Calculated properties

Calculations on TiHfGe (P4/nmm, tetragonal) with r²SCAN yield an intraband plasma frequency ωp (isotropic average) of 3.777 eV, a basal-plane Drude plasma energy ħω_p of 4.382 eV, a Drude ħω_p (c-axis component) of 2.094 eV, a ρ × λ (directional average) of 14.20 10⁻¹⁶ Ω m², a ρ0λ within the basal plane of 10.78 10⁻¹⁶ Ω m² and a ρλ along the c-axis of 38.84 10⁻¹⁶ Ω m².